Computed values

With HSE06 hybrid DFT, we obtain for tetragonal barium molybdenum oxide (Ba2MoO4) (I4/mmm) a volume of 15.3 Å³/atom.